hexagonal vanadium diboride
functional: AM05
ΔEf: -0.82 eV per atom
measured: formation enthalpy = -48.7 kcal/mol (298 K)

ThSi2-type barium digermanide
functional: revPBE+D3
ΔEf: -0.55 eV per atom